We ran SevenNet-0 (machine-learned potential) on Mg2CrTaN4 (space group P2/m, No. 10) (uniaxially strained by -1.5% along [100]) and found that its average volume per atom is 10.3 A^3/atom.
When NaTaI6 (space group C2/m, No. 12) (+1% equibiaxial strain in (010)) is calculated with PET-MAD-S 1.6+D3(BJ) (machine-learned potential), the average volume per atom is 38.3 A^3/atom.
When Cd6ZnS2Se5 (space group R3m, No. 160) (-3.6% equibiaxial strain in (0001)) is calculated with PET-OMat-S (machine-learned potential), the average volume per atom is 26.7 A^3/atom.
We ran PBEsol on V3Cr3Sb2 (space group R32) (at 10 GPa) and found that its average volume per atom is 13.2 A^3/atom.
We ran MACE-MPA-0 (machine-learned potential) on Ir2RhCo4Ni (space group P4/mmm, No. 123) and found that its average volume per atom is 12.4 A^3/atom.
When In8As7Sb (space group R3) (+1.5% uniaxial strain along [11-20]) is calculated with SevenNet-0 (machine-learned potential), the average volume per atom is 27.8 A^3/atom.
We ran HSE06 on In4GaN5 (space group I4/m) and found that its average volume per atom is 11.9 A^3/atom.
We ran HSE06 on FeRuPtAu5 (space group Pmm2, No. 25) and found that its average volume per atom is 16.5 A^3/atom.